DFT results

1. Ag4AsBiK2 [Pmm2]: DFT (PBEsol) volume per atom 27.3 Å3/atom